Computed values

1. SnPb3S8 (P422): HSE06 hybrid DFT (remark: doubtful: it includes the strain energy of another functional's geometry) enthalpy of mixing ΔH_mix from the I4/mcm end members PbS2 and SnS2 0.921 meV atom⁻¹